{"compound": "K-phase YSiO₂N", "space_group": "C2/c", "method": "HSE06", "calculated minimum direct energy gap [eV]": 5.78, "calculated band gap with SOC [eV]": 5.77}
{"compound": "MgIr₄Zn₂Ga", "space_group": "P4/mmm", "method": "r²SCAN", "ΔHf [eV per atom]": -0.34}
{"compound": "Na₂NpSnS₄", "space_group": "P2/m", "method": "r²SCAN", "convex hull distance ΔE_hull [meV per atom]": 37, "energy of cohesion [eV per atom]": 4.09, "density [g/cm^3]": 4.65, "formation energy per atom including spin-orbit coupling [eV per atom]": -1.385}
{"compound": "In₂NpCl₆", "space_group": "P4₂/mnm", "method": "r2SCAN+U", "occupation n_3p per Cl atom": 5.3, "normalized first moment of the occupied Cl 3p projected density of states about the VBM [eV]": -2.88}